TiIn<sub>2</sub>MnO<sub>6</sub> (space group P-6m2), in the CoIn<sub>2</sub>TiO<sub>6</sub> lattice by DFT-PBEsol => net spin moment 0.4 μ_B/atom
CoAg (space group P-6m2) by WC => net spin moment 0.9 μ_B/atom
PbBVO<sub>5</sub> (space group P3<sub>1</sub>) by PBE+U => net spin moment 0.0 μ_B/atom
Al<sub>2</sub>TiLa<sub>3</sub>O<sub>9</sub> (space group P4/mmm) by vdW-DF => net spin moment 0.0 μ_B/atom
Al<sub>3</sub>TiLa<sub>2</sub>O<sub>9</sub> (space group Cmmm), at a pressure of 3 GPa by DFT-PBE => net spin moment 0.1 μ_B/atom
SnNiO<sub>3</sub> (space group R3c) by DFT-HSE06 => net spin moment 0.0 μ_B/atom
In<sub>14</sub>Ni<sub>6</sub>CoZr<sub>9</sub> (space group Fm-3m) by DFT-PBE => net spin moment 0.0 μ_B/atom
TaVS5 (space group Pm) by DFT-PBEsol => net spin moment 0.0 μ_B/atom
Ti3VO8 (space group Cm) by rev-vdW-DF2+U => net spin moment 0.1 μ_B/atom
MnCoNi6 (space group P4/mmm) by DFT-PBE => net spin moment 1.1 μ_B/atom
L12 NiPt<sub>3</sub> (space group Pm-3m) by DFT-r2SCAN (remark: not the ground state; doubtful) => net spin moment 0.4 μ_B/atom
CdZn<sub>2</sub>CuO<sub>4</sub> (space group Pm) by DFT-PBE (remark: doubtful: the cell isn't fully relaxed) => net spin moment 0.0 μ_B/atom
W<sub>2</sub>MnSi (space group Fm-3m) by DFT-PBE (remark: not the ground state) => net spin moment 0.4 μ_B/atom
tapiolite-(Mn) (Ta<sub>2</sub>MnO<sub>6</sub>) by DFT-PBEsol => net spin moment 0.6 μ_B/atom
NiCo<sub>7</sub>Fe<sub>8</sub> (space group P4/mmm) by DFT-PBEsol => net spin moment 2.3 μ_B/atom
MoVS4 (space group P-6m2), +1.5% biaxial strain in the (0001) plane by rev-vdW-DF2 => net spin moment 0.1 μ_B/atom
HgTm (space group Pm-3m) by PW91 => net spin moment 0.6 μ_B/atom
Ni<sub>4</sub>La<sub>3</sub>Si<sub>4</sub> (space group Immm) by DFT-PBE => net spin moment 0.0 μ_B/atom
PbAl<sub>2</sub>GaMn<sub>2</sub> (space group P4mm) by DFT-PBEsol => net spin moment 0.7 μ_B/atom
OsFeSr<sub>2</sub>O<sub>6</sub> (space group Fm-3m), +3% biaxial strain in (111), no Poisson relaxation by DFT-PBE (remark: doubtful) => net spin moment 0.6 μ_B/atom
MnS (space group Cmc2<sub>1</sub>), uniaxial [100] strain of +1.5%, laterally clamped by DFT-PBEsol => net spin moment 0.0 μ_B/atom
VBe<sub>12</sub> (space group I4/mmm) by DFT (LDA) => net spin moment 0.0 μ_B/atom
BaNi2PAs (space group P4mm), spins alternating (110) planes by rVV10 => net spin moment 0.0 μ_B/atom
Mn<sub>3</sub>LiKSe<sub>6</sub> (space group C2), at a pressure of 12 GPa by AM05 => net spin moment 0.1 μ_B/atom